When a C atom (in a molecule with no bond to the surface; bonded to H, N and C; one of 2 alike) of intact adsorbed pyridine on OH-terminated amorphous SiO₂ (4.1 OH nm⁻²) (areal coverage of 0.69 per square nanometer) is calculated with PBEsol ΔSCF on r²SCAN+rVV10 geometries (remark: not checked against measurements; one small patch, and a learned potential made the glass; the surface is metastable, as it has a lower form), the core-level C 1s binding-energy shift (relative to C bonded to H, N and C in gaseous pyridine) is -0.10 eV.